Simulation summary

Si migration along the Si⁰–C–O path, with C substituting for Si¹⁺, at the Si(110)/SiO2 interface under +1.0% strain (model G, entry 55, Si–Si distance 2.34 Å, Si–O–Si angle 150°) was studied in PET-MAD (a learned potential), where its formation energy with the atom's chemical potential taken in crystalline Si equals 2.74 eV and its E_final − E_initial for the jump equals -2.40 eV.
P substituting for Si in atomic plane 1 of the interface between amorphous Ti0.33(Si,Ge)0.67 and Si0.5Ge0.5 (site 1, coordinated by 2 Ge and 2 Si, sample 2) was studied in r2SCAN (VASP, relaxed), where its segregation energy E_seg from the bulk equals -0.9 eV, its change in electron Schottky barrier height equals -0.254 eV and its dopant-induced volume change equals -1.43 Å³.
Within HSE06 (VASP), oxygen adsorbed on +3%-strained Fe(110) with a subsurface Co layer is found to have an E_ads(O) at 1/4 ML of -3.78 eV and a change in surface work function upon adsorption of 1/4 ML of 0.40 eV.
P hopping along Si²⁺-O-Si²⁺ at a Si(110)/SiO2 interface, model A (across 24: Si-O-Si 146°) was studied in HSE06 (CP2K, on a learned potential's structure), where its formation energy with the atom's chemical potential taken in crystalline Si equals 4.17 eV.
Within ωB97M-V (Psi4), the F(H3SiO)2Si-OSiH3 + HF + H2O reaction is found to have an activation energy of 0.065 eV.
a Σ11(332) molybdenum boundary with O on the compressed lattice site and C at both the expanded lattice site and interstitial position 3 was studied in r2SCAN (our DFT code, on a learned potential's structure, cutoff ev: 600, mesh ang: 28, transmission mesh ang: 130), where its grain boundary specific resistivity equals 1.657 fΩ m².
oxygen adsorbed on -2%-strained Ru(0001) with a subsurface Os layer was studied in the mean of r2SCAN and BEEF-vdW, where its E_ads(O) at 1/4 ML equals -2.66 eV, its change in surface work function upon adsorption of 1/4 ML equals 0.26 eV and its surface–subsurface layer swap energy with adsorbed O equals 0.16 eV per atom.
Within r2SCAN (VASP, unrelaxed, k points: 4), the P dopant occupying Si site 3 in plane 1 of an amorphous Ni0.50Si0.50 contact to Si (2 Ni and 2 Si nearest neighbors, sample 2) is found to have a segregation energy E_seg from the bulk of -0.55 eV and a change in electron Schottky barrier height of -0.267 eV.
an atom of arsenic migrating across linkage 30 (Si²⁺-O-Si³⁺, bond angle of 171 degrees) at a rough, +6.0%-strained interface between Si(001) and SiO2 was studied in HSE06, where its E_final − E_initial for the jump equals 0.000 eV and its activation barrier Ea for the diffusion jump equals 1.84 eV.
Within r2SCAN (our DFT code, on a learned potential's structure, lead ang: 32, mesh ang: 28, transmission mesh ang: 130), a Σ11(332) CSL boundary in W decorated with B in interstice 2, N in interstice 3 and Si in place of the W atom with the most free volume is found to have a grain boundary specific resistivity of 2.303 fΩ m².
oxygen on Mo(110), after 30 L of O2 at 450 K was studied in kinetic Monte Carlo on BEEF-vdW (Quantum ESPRESSO), where its O_ads coverage equals 0.96 ML.
the P-doped a-Ti0.50Si0.50/Si contact (wide sample 6, dopant on Si site 5 in plane 1, coordination: 1 Ti + 4 Si) was studied in r²SCAN, where its dopant-induced volume change equals -4.04 Å³, its remaining energy difference once the dopant is removed equals 0.0010 eV and its absolute residual ΔV after dopant removal equals 0.037 Å³.
a (11-22)-plane grain boundary in elemental Ru was studied in r²SCAN, where its excess volume ΔV/A equals 0.133 Å and its grain boundary specific resistivity equals 0.403 fΩ m².
oxygen on a monolayer of Rh on Pt(111), after 3 L of O2 at 350 K was studied in r2SCAN (VASP), where its adsorption energy of the last-adsorbed oxygen atoms equals -2.71 eV and its average O adsorption energy equals -2.69 eV.
a Σ = 19 (116) boundary in molybdenum with carbon occupying interstice 3, sulfur substituting for the large-volume boundary atom and oxygen for the small-volume one was studied in r2SCAN (VASP, on a learned potential's structure, cutoff ev: 450, mesh ang: 32, semicore: True), where its segregation energy normalized by the number of defects equals -1.53 eV and its grain boundary energy equals -0.24 J m⁻².
the exchange reaction of COF2 with (HO)3Si-OH was studied in MP2 (Psi4), where its activation energy equals 1.194 eV.